{"formula": "MgZnPI", "case": "sheet, +2% uniaxial strain in its plane, at right angles to a shortest lattice vector", "xc": "LDA", "computed smallest direct gap [eV]": 0.885}
{"formula": "rhombohedral HgB2TiO6", "sg": "R-3, rhombohedral", "xc": "PBEsol", "volume [Å³ per atom]": 10.4}
{"formula": "Mn3Co6In2Sb", "sg": "P-3m1", "xc": "PET-OMat-S (machine-learned potential)", "elastic constant C44 [GPa]": 65.20}
{"formula": "Ge2Si", "sg": "I4/mmm", "xc": "rVV10", "remark": "doubtful: it includes the strain energy of another functional's geometry", "energy of formation [eV per atom]": 0.48}
{"formula": "monoclinic Mg2HgZnTe4", "sg": "Cm, monoclinic", "xc": "PBEsol", "mean distance from the Te site to its 4 nearest neighbours [Å]": 2.759}
{"formula": "tetragonal MgHg4S5", "sg": "I-4m2, tetragonal", "xc": "PBEsol", "remark": "doubtful: the gap is so narrow that the bands may be crossed or inverted", "computed smallest direct gap [eV]": 0.029}
{"formula": "orthorhombic Be2Zn3SeTe4", "sg": "Imm2, orthorhombic", "xc": "PET-MAD-S 1.6 (machine-learned potential)", "energy of formation [eV per atom]": -0.58}
{"formula": "orthorhombic RhCoAs", "sg": "Pnma, orthorhombic", "case": "+3.6% uniaxial strain parallel to [010]", "xc": "LDA", "density of states within about 0.4 eV of the Fermi level [states/eV per atom]": 0.878, "largest spin moment on one atom [μB]": 0.000}
{"formula": "tetragonal TiNiCoAl", "sg": "P4mm, tetragonal", "xc": "PBE", "density [g/cm³]": 6.256, "mean distance to the nearest neighbour [Å]": 2.530, "lattice constant a [Å]": 2.986, "lattice constant c [Å]": 5.730, "mean distance from the Ni site to its 14 nearest neighbours [Å]": 2.725}
{"formula": "rhombohedral Ga3In2P5", "sg": "R3m, rhombohedral", "xc": "PBE", "hole mass (harmonic mean over directions) [m_e]": 0.164}
{"formula": "Cd2MnS3", "sg": "Imm2", "case": "+1.5% uniaxial strain along [010]", "xc": "PBEsol", "volume [Å³ per atom]": 23.3}
{"formula": "tetragonal WVSi4", "sg": "I4_1/amd, tetragonal", "xc": "MACE-MPA-0 (machine-learned potential)", "bulk modulus [GPa]": 236}